Sn₂Ge₂SSe₇ [P1, triclinic], In on the Ge site (next to 6 Se), 1 out of 4 by rVV10 (remark: doubtful: it relaxed to a cell whose proportions differ from the given one's by over 8%) => electronic density of states near the Fermi level (within about 0.4 eV) 0.500 states/eV per atom
Ta₂Sn₃Se₁₀ [P-1, triclinic], neutral Se on the Sn site (site 2 of 2), 30 atoms/cell by GAM => electronic density of states near the Fermi level (within about 0.4 eV) 0.261 states/eV per atom
DyRu3B2 [P6/mmm] by HSE => electronic density of states near the Fermi level (within about 0.4 eV) 0.413 states/eV per atom, near-E_F spin polarization 27.86 %, largest local spin magnetic moment μ_spin 5.147 Bohr magnetons
PdNiSb [F-43m, cubic], Si on the Sb site, 1 out of 8 by optB86b-vdW => electronic density of states near the Fermi level (within about 0.4 eV) 0.679 states/eV per atom
VIn₂AlO₆ [R3, rhombohedral], neutral O vacancy defect (site 2 of 2), 40 atoms/cell by GGA-PBEsol => electronic density of states near the Fermi level (within about 0.4 eV) 0.340 states/eV per atom, near-E_F spin polarization 98.99 %, net spin magnetisation per cell 8 Bohr magnetons, largest local spin magnetic moment μ_spin 1.656 Bohr magnetons
Y2PTe [P63/mmc], Ta substituting for Y, 1 in 16 by AM05 => electronic density of states near the Fermi level (within about 0.4 eV) 0.375 states/eV per atom
InAl₅N₅As [P3m1, trigonal], Si on the N site (site 1 of 5), 1 out of 15 by vdW-DF3-opt1 => electronic density of states near the Fermi level (within about 0.4 eV) 0.072 states/eV per atom
FeRh₄AuGa₂ [P4/mmm, tetragonal], neutral Au vacancy defect, 32 atoms/cell by optB88-vdW => electronic density of states near the Fermi level (within about 0.4 eV) 0.824 states/eV per atom, near-E_F spin polarization 4.28 %, net spin magnetisation per cell 15.93 Bohr magnetons, largest local spin magnetic moment μ_spin 2.993 Bohr magnetons
HfCo₄Ag [F-43m, cubic], Pb on the Ag site, 1 out of 4 by GGA-PBEsol => electronic density of states near the Fermi level (within about 0.4 eV) 1.269 states/eV per atom, near-E_F spin polarization -51.26 %, net spin magnetisation per cell 15.97 Bohr magnetons, largest local spin magnetic moment μ_spin 1.138 Bohr magnetons
4Hc-TaSe₂ by optB88-vdW => electronic density of states near the Fermi level (within about 0.4 eV) 0.675 states/eV per atom
Ca₂MgHf₉N₃ [P-3m1, trigonal] by GGA-PBEsol => electronic density of states near the Fermi level (within about 0.4 eV) 0.679 states/eV per atom, MgHf₃N–CaHf₃N mixing energy (Pm-3m endmembers as reference) 16.14 meV/atom
Au₅In [R32, rhombohedral], Al on the In site, 1 out of 4 by TM (remark: doubtful) => electronic density of states near the Fermi level (within about 0.4 eV) 0.325 states/eV per atom
CaCu2Zn9 [P6/mmm] by LDA => electronic density of states near the Fermi level (within about 0.4 eV) 0.258 states/eV per atom
CoAl₆Si₂ [P31m, trigonal] by vdW-DF2 => electronic density of states near the Fermi level (within about 0.4 eV) 0.248 states/eV per atom
Sc₂Ti₂BiSb [I4mm, tetragonal], Pb on the Sb site, 1 out of 5 by GGA-PBEsol => electronic density of states near the Fermi level (within about 0.4 eV) 1.139 states/eV per atom
MoAl₄ [Cm, monoclinic], Bi on the Al site (site 4 of 7), 1 out of 24 by AM05 => electronic density of states near the Fermi level (within about 0.4 eV) 0.220 states/eV per atom
Ba₄Zn₃Ge [Pmm2, orthorhombic], neutral Zn on the Ge site, 32 atoms/cell by r²SCAN+SOC => electronic density of states near the Fermi level (within about 0.4 eV) 0.829 states/eV per atom
Mg4Sn3 [Immm], neutral Sn-on-Mg antisite (next to 7 Mg and 5 Sn), 35-atom cell by TM => electronic density of states near the Fermi level (within about 0.4 eV) 0.428 states/eV per atom
Hf₅Co₂Au [I4/mcm, tetragonal], Ga on the Au site, 1 out of 4 by vdW-DF-cx => electronic density of states near the Fermi level (within about 0.4 eV) 1.013 states/eV per atom
Sr₃Rh₇Cu₂ [C2/m, monoclinic], neutral Cu vacancy defect, 36 atoms/cell by HSE12s => electronic density of states near the Fermi level (within about 0.4 eV) 0.607 states/eV per atom
Ca₈PtIn₂ [P-1, triclinic], Ga on the In site, 1 out of 6 by GGA-PBEsol => electronic density of states near the Fermi level (within about 0.4 eV) 0.748 states/eV per atom
Ba₅Bi₂P [P-1, triclinic], neutral Bi vacancy defect, 32 atoms/cell by r²SCAN => electronic density of states near the Fermi level (within about 0.4 eV) 0.629 states/eV per atom
Sc₅Si₂Sb [Fmmm, orthorhombic] by HSE03 => electronic density of states near the Fermi level (within about 0.4 eV) 0.927 states/eV per atom
PdGeTe [P2₁3, cubic], neutral Ge on the Te site, 24 atoms/cell by HSE => electronic density of states near the Fermi level (within about 0.4 eV) 0.281 states/eV per atom
NbWIr3Co3 [Amm2], Rh substituting for Ir (site 1 of 2), 1 in 12 by GGA-PBEsol => electronic density of states near the Fermi level (within about 0.4 eV) 0.733 states/eV per atom, net spin magnetisation per cell 0.000 Bohr magnetons, largest local spin magnetic moment μ_spin 0.000 Bohr magnetons
ZrTi₂Al₅ [I4/mmm, tetragonal], Sn on the Al site (next to 8 Al and 4 Zr), 1 out of 25 by BEEF-vdW => electronic density of states near the Fermi level (within about 0.4 eV) 0.537 states/eV per atom
TmH₃ [P6₃/mmc, hexagonal] by PBEsol+U => electronic density of states near the Fermi level (within about 0.4 eV) 0.204 states/eV per atom, near-E_F spin polarization -81.22 %, largest local spin magnetic moment μ_spin 1.965 Bohr magnetons
Zr₂TiMoC₄ [R3m, rhombohedral], neutral Mo on the Ti site, 32 atoms/cell by GGA-PBEsol => electronic density of states near the Fermi level (within about 0.4 eV) 0.275 states/eV per atom
Ca2Pt2In [C2/c], Ni substituting for Pt, 25% Ni by MS-PBEl => electronic density of states near the Fermi level (within about 0.4 eV) 0.414 states/eV per atom
Ta₂Nb₂C₅ [Cm, monoclinic] by mBEEF => electronic density of states near the Fermi level (within about 0.4 eV) 0.357 states/eV per atom
Sc₆Ge₂PTe₃ [C2/m, monoclinic] by LDA => electronic density of states near the Fermi level (within about 0.4 eV) 0.311 states/eV per atom
CaRuCoSi₂ [I-4m2, tetragonal], neutral Ca vacancy defect, 25 atoms/cell by AM05 => electronic density of states near the Fermi level (within about 0.4 eV) 0.504 states/eV per atom